| formula | space group | case | theory | remark | result | lab value |
|---|---|---|---|---|---|---|
| Na3AgAu2F6 | C2/m, #12 | - | r²SCAN | - | mean electronic dielectric constant ε_∞ 3.487; directionally averaged long-wavelength refractive index 1.867 | - |
| K4InI5 | I4/m | - | r²SCAN | - | mean electronic dielectric constant ε_∞ 3.305; directionally averaged long-wavelength refractive index 1.818; linear birefringence (e-ray index minus o-ray index) 0.072 | - |
| MgZn5S4Se2 | P3m1, #156 | - | LDA | - | mean electronic dielectric constant ε_∞ 6.164; directionally averaged long-wavelength refractive index 2.483; linear birefringence (e-ray index minus o-ray index) -0.010 | - |
| PoGa2S4 | I4/m, #87 | - | r²SCAN | - | mean electronic dielectric constant ε_∞ 6.593; directionally averaged long-wavelength refractive index 2.568; linear birefringence (e-ray index minus o-ray index) -0.357 | - |
| CaPdO3 | Cmcm, #63 | - | r²SCAN | doubtful | mean electronic dielectric constant ε_∞ 8.132; directionally averaged long-wavelength refractive index 2.852 | - |
| MgCd2SeTe2 | P3m1, #156 | - | LDA | doubtful | mean electronic dielectric constant ε_∞ 7.785; directionally averaged long-wavelength refractive index 2.790 | - |
| Ca6HfSe2S6 | Fm-3m | - | PBEsol | - | mean electronic dielectric constant ε_∞ 5.396; directionally averaged long-wavelength refractive index 2.323; linear birefringence (e-ray index minus o-ray index) 0.000 | - |
| AgInCl4 | I-4, #82 | under an applied pressure of 3 GPa | AK13 | - | mean electronic dielectric constant ε_∞ 2.910; directionally averaged long-wavelength refractive index 1.706 | - |
| ordered PbSe0.5Te0.5 | R-3m, #166 | - | r²SCAN | doubtful | mean electronic dielectric constant ε_∞ 19.72; directionally averaged long-wavelength refractive index 4.441 | - |
| Al4CO4 | Cmc21, #36 | +1% (001) biaxial strain | LDA | - | mean electronic dielectric constant ε_∞ 3.359; directionally averaged long-wavelength refractive index 1.833 | unstrained Al4CO4 (orthorhombic): refractive index = 1.985 (at 589 nm, least principal value) |
| HgBr3 | C2, #5 | - | EV93 | - | mean electronic dielectric constant ε_∞ 4.022; directionally averaged long-wavelength refractive index 2.005 | - |
| MgIn2Se2Te2 | P1, #1 | - | PBEsol | doubtful | mean electronic dielectric constant ε_∞ 8.232; directionally averaged long-wavelength refractive index 2.869 | - |
| Zn4SSe3 | P3m1 | - | HLE16 | - | mean electronic dielectric constant ε_∞ 4.894; directionally averaged long-wavelength refractive index 2.212 | - |
| ordered Mg0.5Cd0.5O | R3m, #160 | - | EV93 | doubtful | mean electronic dielectric constant ε_∞ 4.001; directionally averaged long-wavelength refractive index 2.000 | - |
| CdGa2Se4 | P-42m, #111 | - | AM05 | doubtful | mean electronic dielectric constant ε_∞ 7.464; directionally averaged long-wavelength refractive index 2.732 | CdGa2Se4 (I-4): electronic permittivity = 6.7 (in the basal plane) |
| K2Na2GeO4 | C2/m, #12 | same cell size and shape as K2Na2SnO4 | PBEsol | doubtful | mean electronic dielectric constant ε_∞ 3.955; directionally averaged long-wavelength refractive index 1.989 | - |
| K4PdPtS4 | Cm, #8 | - | r²SCAN | - | mean electronic dielectric constant ε_∞ 4.954; directionally averaged long-wavelength refractive index 2.226 | - |
| ordered Ba0.5Sr0.5HfO3 | Imm2, #44 | - | PBEsol | - | mean electronic dielectric constant ε_∞ 4.625; directionally averaged long-wavelength refractive index 2.151 | - |
| AcHgO6I | P312, #149 | +1% (10-10) biaxial strain | PBEsol | - | mean electronic dielectric constant ε_∞ 4.250; directionally averaged long-wavelength refractive index 2.062 | - |
| Al2S2Se | I41md, #109 | - | r²SCAN+D4 | - | mean electronic dielectric constant ε_∞ 4.389; directionally averaged long-wavelength refractive index 2.095; linear birefringence (e-ray index minus o-ray index) -0.042 | - |
| ordered Mg0.5Hg0.25Zn0.25Te | Pmm2, #25 | +1.6% (100) biaxial strain | PBEsol | doubtful | mean electronic dielectric constant ε_∞ 8.257; directionally averaged long-wavelength refractive index 2.873 | - |
| ordered In0.2Al0.8Sb0.2As0.8 | Imm2, #44 | +1.5% (001) biaxial strain | r²SCAN+D3(BJ)-ATM | - | mean electronic dielectric constant ε_∞ 9.463; directionally averaged long-wavelength refractive index 3.076 | - |
| LiLa2AuO2Te2 | P-4m2, #115 | +0.75% (001) biaxial strain | PBEsol | doubtful | mean electronic dielectric constant ε_∞ 8.842; directionally averaged long-wavelength refractive index 2.974 | - |
| Cu2AlGaSTe3 | P1 | - | LDA | doubtful | mean electronic dielectric constant ε_∞ 11.48; directionally averaged long-wavelength refractive index 3.389 | - |